{"formula": "lithium zinc sulfide (Li4Zn3S5)", "sg": "#119", "case": "phosphorus on the sulfur site (P_S)", "xc": "r2SCAN meta-GGA", "acceptor emission bandwidth at RT [eV]": 0.34}
{"formula": "ordered Cu3Ta0.2Nb0.8S4", "sg": "#111", "case": "zirconium on the niobium site (Zr_Nb)", "xc": "the study of a defect (r²SCAN, along one configuration coordinate)", "acceptor emission bandwidth at RT [eV]": 0.07}